At the LAK ΔSCF on r2SCAN geometries level, an O atom (neighbours Ga at 1.86 Å (which has 4 O), Zn at 2.01 Å (3 O), Zn at 2.05 Å (4 O), Zn at 2.15 Å (4 O); 2.57 Å from the defect) at an O vacancy holding one H (charge -1; as H on metal; the missing O was bonded to 1 Ga and 3 Zn; nearest metals Zn at 1.5 Å, Zn at 1.6 Å, Zn at 1.8 Å, Zn at 2.0 Å and Zn at 3.3 Å) in amorphous Ga-Zn oxide (Ga:Zn = 1:2) (remark: not checked against measurements; a learned potential made the glass; metals trap two of the electrons, and in HSE06 such forms are almost never as stable as charge +1; without the cell's charged background, about 0.2 eV higher per unit of positive charge) shows an O 1s binding energy relative to the average for oxygen in the defect-free film of 0.14 eV. According to r2SCAN on r2SCAN+rVV10 geometries, a C atom (bonded to H, 2 C and Co, and to Ru of the surface) of intact adsorbed CoCp2 on Ru(0001), with a quarter layer of O in hcp hollows (2×2) (coverage 0.99 per nm²) has a ground-state q_Bader(C) of -0.18 e, a Bader charge on C in the core-hole state, including the charge of the hole of -1.15 e and a number of electrons gained by the adsorbate on core-hole formation from Bader analysis, which overestimates the charge transfer of 0.92. According to RPBE//r2SCAN+rVV10, the etch step *MoCl2 + *Cl → MoCl3(g) (the Mo is an adatom, and takes Cl from the terrace) on Mo(110) with 5.4 Cl/nm² on the terrace (1.12 nm^2 surface supercell) (remark: not checked against measurements; the open-shell product is less sure) has a highest overall barrier between any state and a later state, with the desorption step counted of 3.14 eV. According to r2SCAN, a doubly H-occupied O vacancy in amorphous indium gallium oxide (In/Ga = 2/1) (averaged across sites, EF at the CBM, relative to half the O₂ and half the H₂ energies) (remark: a learned potential made the glass; not checked against measurements) has a formation energy in charge state +2 of 2.18 eV and a formation energy in charge state 0 of 4.23 eV. At the transition-state theory on HSE06-D3(BJ)//r2SCAN+rVV10 (no better than guessing on published processes) level, the initial uptake of Si2H6 with no inhibitor on bare Si0.5Ge0.5(100), with buckled dimers (p(2×2)) versus amorphous SiO2 with 4.1 OH per nm² (precursor at 10 Pa) (remark: r2SCAN+rVV10 missed its lab check on sticking probabilities; first steps on ideal surfaces, not a film's selectivity; one patch of a glass that a learned potential made; the limits are for a further step that takes 1 s or no time; the slab has a lower form; this approach missed its lab check on selectivity) shows a log10[r_uptake(bare SiGe)/r_uptake(SiO₂)] at 400 °C (lower bound) of 9.6, a log10[r_uptake(bare SiGe)/r_uptake(SiO₂)] at 500 °C (lower bound) of 6.9, a log10[r_uptake(bare SiGe)/r_uptake(SiO₂)] at 600 °C (lower bound) of 5.4, an upper bound on log10 of the uptake rate ratio of bare SiGe to SiO₂ at 400 °C of 10.7, an upper bound on log10 of the uptake rate ratio of bare SiGe to SiO₂ at 500 °C of 9.3 and an upper bound on log10 of the uptake rate ratio of bare SiGe to SiO₂ at 600 °C of 8.3. According to LAK + defect scattering theory, a tantalum substitutional in Al (space group No. 225) has a residual resistivity per atomic percent in the dilute limit of 7.85 μΩ cm per at.%. According to DD-PBE0 on r2SCAN geometries, an interstitial Al atom in fluorinated silicate glass (SiOF) containing 7% F (charge state q = +1, arithmetic mean over cells) (remark: not checked against measurements; the glass is a bond-switching model) has a barrier for 10 Å migration out of its deepest site of 2.72 eV. At the binary-encounter-Bethe (BEB) theory on Hartree-Fock orbitals with an ωB97M-V threshold level, gaseous WF3(NH2) (name: amidotrifluorotungsten) (remark: not checked against measurements; Hartree-Fock's electronic state may differ from DFT's) shows a total electron-impact ionization cross section at 10 eV of 0.129 Å², a total electron-impact ionization cross section at 12 eV of 0.428 Å², a total electron-impact ionization cross section at 15 eV of 0.991 Å², a total electron-impact ionization cross section at 20 eV of 2.15 Å², a total electron-impact ionization cross section at 30 eV of 4.94 Å² and a total electron-impact ionization cross section at 50 eV of 7.72 Å². At the LAK level, rammelsbergite (NiAs₂) (crystal structure from r2SCAN, cell edges c, a, b in order of increasing length) shows a ρλ along the a axis at constant λ of 21.7 ×10⁻¹⁶ Ω m², a ρ₀λ product along b (constant mean free path approximation) of 20.0 ×10⁻¹⁶ Ω m², a ρλ along the c axis at constant λ of 16.5 ×10⁻¹⁶ Ω m² and a ρ0λ from the directionally averaged conductivity in the constant-mean-free-path approximation of 19.1 ×10⁻¹⁶ Ω m². According to PBEsol, O at the Σ9 (111)/(1̄1̄5)[11̄0] ATGB of fcc Cu (areal solute density 1/1.00 nm⁻²) (remark: only its sign in r2SCAN was checked against measurements) has a Rice-Wang embrittlement energy per solute atom, signed negative for embrittlers and positive for cohesion enhancers, solute at its lowest-energy site on either fracture surface of -1.58 eV. At the rev-vdW-DF2 level, SiClI3 adsorbed on Si-terminated tetragonal MoSi2(112) (remark: this method missed its lab check on binding energies; an adsorbate has partly split) shows a Gibbs adsorption energy within the harmonic approximation at 200 °C and 10 Pa of -0.71 eV, a Gibbs adsorption energy within the harmonic approximation at 300 °C and 10 Pa of -0.46 eV and a Gibbs adsorption energy within the harmonic approximation at 400 °C and 10 Pa of -0.22 eV. According to HSE06, model 2 of the a-SiO₂/a-InGaZnO₄ interface with a nearby oxygen vacancy (5.7 Å deep in a-SiO₂, measured from interface 2) (remark: one site in one model; shallow levels aren't counted) has a thermodynamically stable charge state with EF at the valence band maximum of amorphous InGaZnO₄ of 2 e and a q(EF = E_CBM), a-InGaZnO₄ of 0.00 e. At the rev-vdW-DF2//r2SCAN+rVV10 level, the reaction MoCl5 → MoCl4* + Cl* at a full inhibitor layer of diethyl disulfide (bound by Et2S2 → 2 C2H5S*; 2.7 per nm²), less one molecule per cell, on bare W(110) surface (simulation cell cross-section 1.48 nm²) (remark: not checked against measurements; the inhibitors move aside, over an unknown barrier) shows a reaction energy from the separated reactants to the adsorbed products of -5.73 eV. According to HSE06 on r2SCAN+rVV10 geometries, orthorhombic antipolar HfO₂ (space group No. 61, Pbca) containing magnesium on 6.25% of its cation sites and charge-balancing oxygen vacancies on 3.12% of its O sites (σ = 0, single SQS configuration, Hf₃₀Mg₂O₆₂) (remark: not checked against measurements) has a HOMO energy relative to the polar Pca2_1 phase, anion-aligned of -0.10 eV and a ΔEC relative to the polar Pca21 phase (aligned at the anions) of 0.09 eV. At the r2SCAN-D4/SMD//B3LYP-D4 level, the aqueous cleavage of the Si-O bond of SiF3-OSi(CH3)3 (a cluster model of a silylated oxide or low-k film) by H3PO4 (3 extra explicit H2O, [etchant] = 1 M, associative pathway) (remark: this method missed its lab check; the change with temperature is unreliable) shows a log₁₀(k_TST/s⁻¹) per bond (80 °C, [etchant] = 1 M) of 3.6 and a log₁₀(k_TST/s⁻¹) per bond (160 °C, [etchant] = 1 M) of 3.2. According to r2SCAN+rVV10, wurtzite AlN with Zn on 16.7% of the cation sites and Ti on 16.7% of the cation sites ((0001) film at +2% biaxial strain, one quasi-random Al32Zn8Ti8N48 cell) has an average Z*_Born(N) for directions perpendicular to c of -2.68 e and a mean Z*33 of N (3 ∥ c) of -2.89 e.